DFT results

Hf$_2$TiO$_6$ in P$\bar{3}$m1 by DD-r²SCANH+SOC -> theoretical E$_g$ (direct) 4.776 eV
In$_6$WO$_{12}$ in R$\bar{3}$, -3.6% uniaxial strain along [0001], other dimensions held by HSE06 -> theoretical E$_g$ (direct) 3.979 eV
NbRuAs in F-43m, on the lattice of NbRuSb by HSE06 -> theoretical E$_g$ (direct) 2.221 eV
CaBr$_3$ in P$\bar{1}$, on the lattice of SrBr3 by evGW0@PBEsol -> theoretical E$_g$ (direct) 4.042 eV
zirconium(IV) silicate in I4$_1$/amd by HSE06 -> theoretical E$_g$ (direct) 6.731 eV
magnesium boronitride in P4/mmm, +3% biaxial strain in the (001) plane by revPBE0 -> theoretical E$_g$ (direct) 1.957 eV
K$_2$InBiCl$_6$ in R3, +3.38% shear strain between [11-20] and [0001] by HSE06 -> theoretical E$_g$ (direct) 3.072 eV
selenious anhydride in Ama2 by HSE06 -> theoretical E$_g$ (direct) 5.473 eV